{"compound": "orthorhombic Bi2SiO5", "space_group": "No. 36", "system": "Ge substitutional on Bi (Ge_Bi), on 1 of 8 sublattice sites", "method": "r²SCAN", "net spin moment of the cell [μB]": 1, "largest spin moment on one atom [μB]": 0.182}
{"compound": "geikielite (MgTiO3)", "space_group": "No. 148", "system": "Mn substitutional on Ti (Mn_Ti), on 1 of 14 sublattice sites", "method": "r²SCAN", "net spin moment of the cell [μB]": 3, "largest spin moment on one atom [μB]": 2.607}
{"compound": "TiMnO4", "space_group": "No. 14", "system": "S substitutional on O (S_O) (next to 1 Mn and 2 Ti), on 1 of 24 sublattice sites", "method": "r²SCAN", "net spin moment of the cell [μB]": 0.000, "largest spin moment on one atom [μB]": 2.593}
{"compound": "rhombohedral BiFeO3", "space_group": "R3c", "system": "Ag substituting for Bi, 1 in 6", "method": "r²SCAN", "net spin moment of the cell [μB]": 0.000, "largest spin moment on one atom [μB]": 3.880}
{"compound": "Y5Ru2O12", "space_group": "No. 12", "system": "Rh substitutional on Ru (Rh_Ru), on 1 of 4 sublattice sites", "method": "mBEEF", "net spin moment of the cell [μB]": 9, "largest spin moment on one atom [μB]": 2.022}
{"compound": "Y2ScAlN4", "space_group": "No. 82", "system": "Ge substitutional on Al (Ge_Al), on 1 of 4 sublattice sites", "method": "DFT-LDA", "remark": "doubtful", "net spin moment of the cell [μB]": 0.001, "largest spin moment on one atom [μB]": 0.000}
{"compound": "CaO", "space_group": "No. 194", "system": "N substitutional on O (N_O), on 1 of 16 sublattice sites", "method": "GGA-PBEsol", "net spin moment of the cell [μB]": 1, "largest spin moment on one atom [μB]": 0.752}
{"compound": "AlB3N4", "space_group": "No. 215", "system": "neutral N interstitial (N_i), 32 atoms/cell", "method": "PBEsol+SOC", "net spin moment of the cell [μB]": 0.972, "largest spin moment on one atom [μB]": 0.313, "largest orbital moment on one atom, in size [μB]": 0.000}
{"compound": "PdSeO3", "system": "neutral Se vacancy (V_Se) in a sheet, 40 atoms/cell", "method": "GGA-PBEsol", "net spin moment of the cell [μB]": 2, "largest spin moment on one atom [μB]": 0.415}
{"compound": "Cd2HgS2Te", "space_group": "No. 119", "system": "Sb substitutional on Te (Sb_Te), on 1 of 5 sublattice sites", "method": "r²SCAN+D3(BJ)", "net spin moment of the cell [μB]": 1, "largest spin moment on one atom [μB]": 0.244}
{"compound": "In3AlP3Sb", "space_group": "No. 6", "system": "neutral Sb interstitial (Sb_i), 32 atoms/cell", "method": "DFT-LDA", "remark": "doubtful", "net spin moment of the cell [μB]": 0.191, "largest spin moment on one atom [μB]": 0.026}
{"compound": "LiMnPO4", "space_group": "No. 63", "system": "Cu substitutional on Mn (Cu_Mn), on 1 of 4 sublattice sites", "method": "GGA-PBEsol", "remark": "not the ground state", "net spin moment of the cell [μB]": 14, "largest spin moment on one atom [μB]": 4.126}
{"compound": "delafossite CuAlO2", "space_group": "R-3m", "system": "Ru substituting for Al, 1 in 7", "method": "GGA-PBEsol", "net spin moment of the cell [μB]": 1, "largest spin moment on one atom [μB]": 0.613}
{"compound": "Ti2CrIr", "space_group": "No. 123", "system": "Mn substitutional on Cr (Mn_Cr), x_Mn = 25%", "method": "WC", "remark": "doubtful", "net spin moment of the cell [μB]": 0.894, "largest spin moment on one atom [μB]": 0.350}
{"compound": "GeCu2O4", "space_group": "No. 15", "system": "Nb substitutional on Ge (Nb_Ge), on 1 of 4 sublattice sites", "method": "DFT-LDA", "remark": "doubtful", "net spin moment of the cell [μB]": 0.002, "largest spin moment on one atom [μB]": 0.464}
{"compound": "Sn3Ge11Si2", "space_group": "No. 156", "system": "neutral Ge vacancy (V_Ge) (site 6 of 11), 48 atoms/cell", "method": "GGA-PBEsol", "remark": "doubtful", "net spin moment of the cell [μB]": 0.131, "largest spin moment on one atom [μB]": 0.013}
{"compound": "KNCO", "space_group": "No. 160", "system": "Ge substitutional on N (Ge_N), on 1 of 16 sublattice sites", "method": "DFT-LDA", "net spin moment of the cell [μB]": 1, "largest spin moment on one atom [μB]": 0.460}
{"compound": "MgBi2O6", "space_group": "P42/mnm", "system": "Mn substituting for Bi, 1 in 8", "method": "GGA-PBEsol", "net spin moment of the cell [μB]": 1.926, "largest spin moment on one atom [μB]": 1.747}
{"compound": "MgCd4ZnS6", "space_group": "Pm", "system": "neutral Cd vacancy (site 2 of 4), 24-atom cell", "method": "r²SCAN", "net spin moment of the cell [μB]": 2, "largest spin moment on one atom [μB]": 0.377}
{"compound": "PtN2", "space_group": "No. 205", "system": "Ge substitutional on N (Ge_N), on 1 of 16 sublattice sites", "method": "optB86b-vdW", "remark": "doubtful", "net spin moment of the cell [μB]": 0.300, "largest spin moment on one atom [μB]": 0.083}
{"compound": "TeI4", "space_group": "P-1", "system": "Se substituting for I (1-fold site), 1 in 24", "method": "DFT-LDA", "remark": "doubtful", "net spin moment of the cell [μB]": 0.361, "largest spin moment on one atom [μB]": 0.065}
{"compound": "InGaSTe", "space_group": "No. 187", "system": "As substitutional on Te (As_Te), on 1 of 8 sublattice sites", "method": "r²SCAN+D3(BJ)", "remark": "doubtful", "net spin moment of the cell [μB]": 0.112, "largest spin moment on one atom [μB]": 0.027}
{"compound": "In2GaTeSe2", "space_group": "No. 156", "system": "Si substitutional on Ga (Si_Ga) (next to 1 In and 3 Se), x_Si = 16.7%", "method": "HSE06+D3(BJ)", "remark": "doubtful", "net spin moment of the cell [μB]": 0.500, "largest spin moment on one atom [μB]": 0.059}
{"compound": "ScSi2NbO8", "space_group": "No. 82", "system": "Bi substitutional on Si (Bi_Si) (site 2 of 2), on 1 of 4 sublattice sites", "method": "mTASK", "net spin moment of the cell [μB]": 1, "largest spin moment on one atom [μB]": 0.192}
{"compound": "ilmenite NiTiO3", "space_group": "R-3", "system": "Hf substituting for Ni, 1 in 8", "method": "PBEsol+SOC", "remark": "not the ground state", "net spin moment of the cell [μB]": 11.98, "largest spin moment on one atom [μB]": 1.394, "largest orbital moment on one atom, in size [μB]": 0.147}
{"compound": "Fr2NiO2", "space_group": "No. 139", "system": "Cl substitutional on O (Cl_O), on 1 of 10 sublattice sites", "method": "r²SCAN+rVV10", "net spin moment of the cell [μB]": 9, "largest spin moment on one atom [μB]": 1.302}
{"compound": "4H-SiC", "space_group": "P63mc", "system": "Mn substituting for Si (site 2 of 2), 1 in 16", "method": "r²SCAN", "net spin moment of the cell [μB]": 3, "largest spin moment on one atom [μB]": 3.056}
{"compound": "Zr3GeO8", "space_group": "No. 121", "system": "Co substitutional on Ge (Co_Ge), on 1 of 4 sublattice sites", "method": "GAM", "net spin moment of the cell [μB]": 5, "largest spin moment on one atom [μB]": 3.066}
{"compound": "Na2ThF6", "space_group": "No. 162", "system": "neutral Na interstitial (Na_i), 27 atoms/cell", "method": "mBEEF", "net spin moment of the cell [μB]": 1, "largest spin moment on one atom [μB]": 0.329}
{"compound": "ZrTi2VS8", "space_group": "No. 2", "system": "neutral Ti vacancy (Vac_Ti) (site 1 of 2), 36 atoms/cell", "method": "HISS", "net spin moment of the cell [μB]": 0.753, "largest spin moment on one atom [μB]": 1.612}
{"compound": "US2O9", "space_group": "P-1", "system": "N substituting for O (site 1 of 9), 1 in 18", "method": "N12", "net spin moment of the cell [μB]": 0.999, "largest spin moment on one atom [μB]": 0.566}
{"compound": "Bi2STeCl2", "space_group": "No. 156", "system": "O substitutional on Cl (O_Cl) (site 1 of 2), on 1 of 8 sublattice sites", "method": "PBEsol+SOC", "remark": "doubtful: the moment doesn't fit the electron count, so bands are partly filled on this k-mesh", "net spin moment of the cell [μB]": 0.582, "largest spin moment on one atom [μB]": 0.200, "largest orbital moment on one atom, in size [μB]": 0.016}